Task: estimate the PBEsol+DMFT result for HgCo2RhSc4 (No. 166) (+1.2% biaxial strain in the (0001) plane).
Answer: largest lasting moment of a d shell in the paramagnet 0.417 μB, largest instantaneous moment of a d shell 1.480 μB and mass enhancement of the quasiparticles 1.475

Q: What does PBEsol+DMFT give for Y2NiAl4Ge2 (I4/mmm)?
A: The largest lasting moment of a d shell in the paramagnet is 0.032 μB, the largest instantaneous moment of a d shell is 0.954 μB and the mass enhancement of the quasiparticles is 1.013.

Q: What does PBEsol+DMFT give for Sc6RuSe2 (P-62m)?
A: The largest lasting moment of a d shell in the paramagnet is 0.074 μB, the largest instantaneous moment of a d shell is 1.478 μB and the mass enhancement of the quasiparticles is 1.013.

Task: estimate the PBEsol+DMFT result for Ti4NbMoNi2 (P4/mmm).
Answer: largest lasting moment of a d shell in the paramagnet 0.143 μB, largest instantaneous moment of a d shell 1.761 μB and mass enhancement of the quasiparticles 1.198

Q: What does PBEsol+DMFT give for Al2Ru (No. 139) (-0.5% uniaxial strain along [001])?
A: The largest lasting moment of a d shell in the paramagnet is 0.054 μB, the largest instantaneous moment of a d shell is 1.382 μB and the mass enhancement of the quasiparticles is 1.096.

Task: estimate the PBEsol+DMFT result for ordered Hf0.75Zr0.25Fe2 (No. 160).
Answer: largest lasting moment of a d shell in the paramagnet 1.003 μB, largest instantaneous moment of a d shell 2.054 μB and mass enhancement of the quasiparticles 2.223

Q: What does PBEsol+DMFT give for MnCaCl5 (No. 15)?
A: The largest lasting moment of a d shell in the paramagnet is 4.061 μB and the largest instantaneous moment of a d shell is 4.151 μB.

Q: What does PBEsol+DMFT give for Al2Fe2Y (No. 139)?
A: The largest lasting moment of a d shell in the paramagnet is 1.049 μB, the largest instantaneous moment of a d shell is 1.987 μB and the mass enhancement of the quasiparticles is 2.455.